Calculations on AuCu3-type LuGa₃ (r2SCAN structure) with DFT (PBEsol) yield a ρλ at constant λ of 9.12 ×10⁻¹⁶ Ω m².
With r²SCAN + spin-orbit coupling, we obtain for monoclinic LaPt₂Ge₂ (P2₁/c, No. 14) (r2SCAN structure, axes b < c < a) a constant-mean-free-path ρλ (harmonic mean over the three principal axes) of 22.5 ×10⁻¹⁶ Ω m².